Calculated properties

formula  symmetry  case  functional  remark  result
Ni2ZnGe  Fm-3m, no. 225  -  r2SCAN  not checked against measurements  Ge s-orbital share of the PDOS at EF 4 %; Ge-p fraction of the projected DOS at the Fermi energy 21 %
amorphous In-Ga-Zn oxide (In:Ga:Zn = 4:1:1)  -  In atom (bonded to 6 O; 3.61 Å from the defect) at an O vacancy holding two H (charge +2; as one H on metal and a hydroxyl; the missing O was bonded to 4 In; nearest metals In at 2.1 Å, In at 2.2 Å, In at 2.3 Å, In at 2.7 Å and In at 3.6 Å)  LAK on r2SCAN geometries  such values missed their lab check, which had only other elements; a learned potential made the glass; includes a lasting rearrangement of the glass  QCC C_Q for In-115 179 MHz
coherently strained Hf film on bare TiN(100)  -  2 monolayers  r2SCAN+rVV10  -  work function 4.28 eV; shortest distance between the first layer and substrate N atoms 2.23 angstrom; magnitude of the Hirshfeld spin moment per top-layer atom 0.58 μB; top-layer εd relative to EF 1.73 eV
quartz (silicon dioxide)  P3221, no. 154  Mg_Si-Mg_Si pair, charge 0, atom: Mg with 4 O at 1.89 to 2.27 Å, part of the defect  r2SCAN  -  Mg Bader charge q (ground state) 1.71 e
amorphous InGaZnO4  -  O atom (bonded to 1 In, 1 Ga and 2 Zn; 2.59 Å from the defect) at an O vacancy holding two H (charge 0; as two H on metals; the missing O was bonded to 2 In, 1 Ga and 1 Zn; nearest metals In at 2.1 Å, Zn at 2.2 Å, Ga at 2.3 Å, In at 2.6 Å and Zn at 3.0 Å)  r2SCAN  not checked against measurements; a learned potential made the glass; with the core hole its sign may differ  O 1s binding energy shift in the initial-state approximation, relative to the O mean in the pristine film 0.06 eV; initial-state O 1s core-level shift (CLS) from the same atom's binding energy in the pristine structure 0.05 eV
gaseous IrMeCl  -  name: chloro(methyl)iridium  B2GP-PLYP-D3(BJ)//ωB97X-D3(BJ)  not checked against measurements; a ground state's spin is unsure  adiabatic ionization energy 8.63 eV
Ru (ruthenium metal)  P63/mmc, no. 194  in biaxial tension in (0001), equal strains in the plane, free along its normal  r2SCAN  -  Ru–Ru distance for the most elongated neighbor pair under 0% biaxial strain 2.704 angstrom; Ru–Ru distance for the most elongated neighbor pair under 0.8% biaxial strain 2.726 angstrom; Ru–Ru distance for the most elongated neighbor pair under 2% biaxial strain 2.758 angstrom; Ru–Ru distance for the most elongated neighbor pair under 4% biaxial strain 2.812 angstrom; Ru–Ru distance for the most elongated neighbor pair under 6% biaxial strain 2.866 angstrom; Ru–Ru distance for the most elongated neighbor pair under 8% biaxial strain 2.921 angstrom
an isolated pair of neutral H and Pb atoms  -  lowest electronic state found, relative to the separate atoms  scalar-relativistic Hartree-Fock  not checked against measurements; lacks spin-orbit coupling, which matters here  pair interaction energy at an interatomic distance of 1 Å 12.41 eV; pair interaction energy at an interatomic distance of 1.1 Å 7.323 eV; pair interaction energy at an interatomic distance of 1.2 Å 3.960 eV; pair interaction energy at an interatomic distance of 1.3 Å 1.749 eV; pair interaction energy at an interatomic distance of 1.4 Å 0.319 eV; pair interaction energy at an interatomic distance of 1.5 Å -0.578 eV
free-standing (100) slab of polar orthorhombic (Pca21) HfO2 with 6 cation layers  -  polar axis c, with 1 × (O replaced by NH) on each face per 25 Å² cell  HSE06 on r2SCAN+rVV10 geometries  not checked against measurements; sensitive to the arrangement of H; the k-mesh can miss a band edge  ionization energy averaged over both surfaces 6.34 eV; E_vac − E_CBM averaged over both faces 1.99 eV; calculated E_gap (counting any surface states) 4.35 eV
otherwise H-terminated Si(001)-2×1  -  band of the bend of SiH bonded to two Si (the higher in wavenumber of 2 such; one mode per cell) at the reacting site after the step Cl* + H* → HCl(g) (with both atoms from the first of two neighbouring top atoms that aren't dimerised (SiH-Cl and SiH-H); each site atom also has an outer H), 2.4 nm² cell  rev-vdW-DF2  the product may have lower forms  harmonic frequency 628 cm-1
the gas-phase reaction SeH(OMe) → Se + MeOH  -  -  r2SCAN-D4//PBE0-D3(BJ)  not checked against measurements  ΔH_rxn at 298 K 103.0 kJ mol⁻¹
[Fe(C2H7O7P2)(H2O)4]²⁺(aq)  -  octahedral, sextet, ligand bound by 2 phosphoryl O, protonated at alcohol O and phosphoryl O ×3; ligand, in any protonation state: 1-hydroxyethane-1,1-diphosphonate  ωB97M-V/SMD//B3LYP-D4 with no outer waters  -  highest occupied orbital eigenvalue εH -10.684 eV; LUMO energy (may be a diffuse state) -2.097 eV; implicit solvation energy -905.0 kJ mol⁻¹; electric dipole moment with respect to the center of mass 18.16 D
reaction 3 Ir(C2H4)2Cp(g) + 10 SiH3Cl(g) → Ir3Si5(s) + 3 CpH(g) + 5 SiCl2(g) + 6 C2H4(g) + 27/2 H2(g)  -  -  ωB97M-V with measured sublimation enthalpies and rev-vdW-DF2's formation energy of the solid  this method missed its lab check  298 K reaction enthalpy 1.52 eV
LuNi2Al3  P6/mmm, no. 191  r2SCAN structure  PBEsol + Boltzmann transport with a constant mean free path  the same calculation in r2SCAN missed its lab check; the mean Hall coefficient's sign depends on the scattering that is assumed  ordinary Hall coefficient for B ∥ a and ωcτ ≪ 1 at 295 K (RH < 0 for electrons) 1.17 ×10⁻¹⁰ m³/C; RH (ordinary, B → 0, B ∥ c, T = 295 K, negative if electron-like) -9.57 ×10⁻¹⁰ m³/C; 295 K ordinary Hall coeff. (low field, avg. over directions, − for electrons, + for holes) -2.41 ×10⁻¹⁰ m³/C
gas-phase dissociation MoCl4(PMe3) → MoCl3(PMe3) + Cl  -  -  ωB97M-V//ωB97X-D3(BJ)  not checked against measurements; a ground state's spin is unsure  BDE at 0 K 3.29 eV
ZrBeSi  P63/mmc, no. 194  r2SCAN structure  HSE06 + Boltzmann transport with a constant mean free path  the same calculation in r2SCAN missed its lab check  ordinary Hall coefficient for B ∥ a and ωcτ ≪ 1 at 295 K (RH < 0 for electrons) -6.29 ×10⁻¹⁰ m³/C; RH (ordinary, B → 0, B ∥ c, T = 295 K, negative if electron-like) -29.0 ×10⁻¹⁰ m³/C; 295 K ordinary Hall coeff. (low field, avg. over directions, − for electrons, + for holes) -13.9 ×10⁻¹⁰ m³/C
a single Ti adatom on Ag(111)  -  -  r2SCAN+rVV10  this method missed its lab check on barriers  adatom migration barrier for hopping in the most favourable direction 0.026 eV
an adlayer of PF3 on Si-terminated CoSi2(111)  -  1.12 nm² cell  optB88-vdW//rev-vdW-DF2  not checked against measurements; at best metastable in rev-vdW-DF2  mean adsorption energy per adsorbate at 5.4 per nm² (negative values mean binding) -0.49 eV
5-atom Rh nucleus on an Ir(111) substrate  -  lowest form found, unreacted with the surface  PBEsol  the same calculation in r2SCAN+rVV10 missed its lab check; a larger cell may hold a lower, longer shape; its magnetic state differs between methods  single-atom removal energy, referenced to an isolated adatom on the surface 1.06 eV
amorphous ternary oxide containing indium and zinc in a mole ratio of 1 to 1  -  O atom (bonded to 3 In and 1 Zn; 3.18 Å from the defect) at interstitial H (charge -1; as a hydroxyl; nearest metals In at 2.3 Å, In at 2.7 Å, Zn at 2.8 Å, In at 2.8 Å and Zn at 3.0 Å)  LAK on r2SCAN geometries  such values missed their lab check; a learned potential made the glass; it may ionize in a larger cell; metals trap two of the electrons, and in HSE06 such forms are almost never as stable as charge +1; includes a lasting rearrangement of the glass  nuclear quadrupole coupling constant C_Q of ¹⁷O 2.12 MHz
amorphous Si3N4 with 4.3 NH2 and 4.3 NH per nm²  -  reaction N-H* + butanal → N-(butanal·H)*, 1.16 nm² cell  r2SCAN+rVV10  this method missed its lab check on barriers; its edge-sharing tetrahedra may be unusually reactive; one patch of a glass that a learned potential made; the slab has a lower form  activation energy Ea referenced to the adsorbed state 0.70 eV; ETS − E(separated reactants) -0.01 eV
NiSi2  Fm-3m  free-standing 0.86 nm diameter [100] nanowire, 24 atoms per repeat, as Ni8Si16  r2SCAN  magnetic here, unlike the bulk, perhaps spuriously  average relaxation-induced bond strain with respect to the ideal as-cut geometry -1.4 %; maximum transverse internuclear separation d_max in the wire 7.8 angstrom
gas-phase dissociative ionization e⁻ + HNiPr2 → NHiPr + iPr⁺ + 2 e⁻  -  parent molecule: diisopropylamine  r2SCAN-D4//ωB97X-D3(BJ)  -  0 K thermochemical threshold energy 10.42 eV
Y3GaC  Pm-3m, no. 221  r2SCAN structure  HSE06 + Boltzmann transport with a constant mean free path  the same calculation in r2SCAN missed its lab check; its Fermi surface is small, so slight doping could change this greatly  1/(e·abs(mean RH)) at 295 K 0.0293 ×10²² cm⁻³; ratio of Hall mobility to mean free path (in nm) at 295 K 7.80 cm² V⁻¹ s⁻¹
gas-phase dissociative electron attachment e⁻ + c-C4HF7 → C4HF6 (SMILES F[C]1C(F)C(F)(F)C1(F)F) + F⁻  -  parent molecule: heptafluorocyclobutane  ωB97M-V//ωB97X-D3(BJ)  not checked against measurements  0 K thermochemical threshold energy 1.59 eV
amorphous In-Ga-Zn oxide (In:Ga:Zn = 1:3:2)  -  O atom (bonded to 3 Ga; 3.85 Å from the defect) at interstitial H (charge +1; as a hydroxyl; nearest metals Ga at 2.5 Å, In at 2.6 Å, Zn at 2.7 Å, Ga at 2.9 Å and Ga at 3.3 Å)  r2SCAN  such values missed their lab check; a learned potential made the glass  nuclear quadrupole coupling constant C_Q of ¹⁷O 5.76 MHz; asymmetry parameter of the nuclear quadrupole interaction 0.08
the gas-phase insertion HfF4 + SiH2 → Hf(SiH2F)F3  -  -  CCSD(T)//ωB97X-D3(BJ)  the same calculation in ωB97M-V missed its lab check on transition metals' reaction enthalpies  ΔrH(298 K) -113.6 kJ mol⁻¹
H-covered Si(001)-2×1, with one Sn atom just under the site  -  reaction H* + H* → H2(g) (recombinative desorption) at neighbouring atoms of two dimers in one row (Si-H and Si-H), 2.36 nm² cell  HSE06-D3(BJ)//r2SCAN+rVV10  not checked against measurements  overall reaction energy, products separated 2.34 eV; pre-desorption reaction energy (to adsorbed products) 2.27 eV; E_des of the gaseous product 0.07 eV
NiAl  Pm-3m  Ti on Al's site  r2SCAN  not checked against measurements  defect formation energy of dissolved Ti, chemical potentials fixed by bulk Ti and bulk Al 0.43 eV
B2 LuMg  Pm-3m  r2SCAN structure  r2SCAN + Boltzmann transport with a constant relaxation time  this method missed its lab check on Hall coefficients for a constant mean free path; the mean Hall coefficient's sign depends on the scattering that is assumed  low-field ordinary Hall constant at 295 K (positive if hole-like) -0.754 ×10⁻¹⁰ m³/C
amorphous indium gallium zinc oxide with an atomic ratio of In:Ga:Zn = 1:3:6  -  O atom (bonded to 1 In, 1 Ga and 1 Zn; 3.21 Å from the defect) at an O vacancy holding one H (charge +1; as H on metal; the missing O was bonded to 1 In, 2 Ga and 1 Zn; nearest metals Ga at 1.8 Å, Zn at 1.9 Å, In at 2.6 Å, Ga at 2.9 Å and Ga at 3.3 Å)  HSE06 on r2SCAN geometries  such values missed their lab check; a learned potential made the glass; includes a lasting rearrangement of the glass  nuclear quadrupole coupling constant C_Q of ¹⁷O 6.32 MHz
gas-phase reaction Mg(acac)2 → Mg(acac) + acac  -  acac: acetylacetonato  PBE0-D3(BJ)  -  Mg-O bond length to the leaving ligand in the reactant 1.942 angstrom; overall Wiberg-Mayer bond order between the leaving ligand and the rest of the complex 0.32; Bader charge of the leaving ligand in the reactant -0.88 e; non-ZPE-corrected dissociation energy to fragments in their unrelaxed geometries 575 kJ mol⁻¹